CoNi12Au3 in P4/mmm, no. 123 by r2SCAN => magnetic moment 0.64 μB per atom
Au5Cu3 in P4/mmm, no. 123 by r2SCAN => bulk modulus 154 GPa